Simulation summary

We ran DFT-PBEsol on Cd4MgZnN4 (space group #123) (superlattice, 1/1 stacking) and found that its electronic density of states near the Fermi level (within about 0.4 eV) is 0.179 states/eV per atom.
When NiIr (space group #47) (superlattice, 3/3 stacking) is calculated with DFT-PBE, the electronic density of states near the Fermi level (within about 0.4 eV) is 1.469 states/eV per atom, the near-EF spin polarization is -11.77 %, the highest spin magnetic moment among all atomic sites is 0.274 μB, the intraband plasma frequency ωp (isotropic average) is 5.209 eV and the mean ρ0 × λ over crystal directions is 6.047 10⁻¹⁶ Ω m².
When Sc2ZrAs2SeS (space group #47) (superlattice, 1/1 stacking) is calculated with DFT-PBEsol, the electronic density of states near the Fermi level (within about 0.4 eV) is 0.359 states/eV per atom.
We ran DFT-PBEsol on FeCo2Mn (space group P4/mmm) (remark: doubtful) and found that its electronic density of states near the Fermi level (within about 0.4 eV) is 1.084 states/eV per atom, its near-EF spin polarization is -26.97 % and its highest spin magnetic moment among all atomic sites is 2.524 μB.
When PdAuSn4Bi4 (space group #17) (superlattice, 2/2 stacking) is calculated with SCAN, the electronic density of states near the Fermi level (within about 0.4 eV) is 0.449 states/eV per atom.
When Hf2S2TeSe (space group #156) (superlattice, 2/2 stacking) is calculated with PBE+D3(BJ), the electronic density of states near the Fermi level (within about 0.4 eV) is 0.168 states/eV per atom.
We ran r²SCAN+rVV10 on Ni7Si4 (space group P-6m2) and found that its electronic density of states near the Fermi level (within about 0.4 eV) is 0.482 states/eV per atom.
When Hf2CN (space group P4/mmm) (1 + 1 superlattice) is calculated with vdW-DF-cx, the electronic density of states near the Fermi level (within about 0.4 eV) is 0.223 states/eV per atom.